DFT results

crystal	space group	case	functional	remark	net spin magnetic moment per cell [μB]	highest spin moment of any atom [μB]
InAlO3	R32	Cd substituting for Al, 12.5% Cd	PBE	-	1	0.113
KBe2BO3F2	R32	Cl substituting for O, 1 in 12	PBE	-	1	0.112
Zn3S2Se	R3	In substituting for Zn (site 2 of 4), 1 in 12	PBEsol+D3	doubtful	0.331	0.105
rhombohedral GaInO3	R-3	Pb_{Ga} center, x_Pb = 25%	LDA	doubtful	0.440	0.202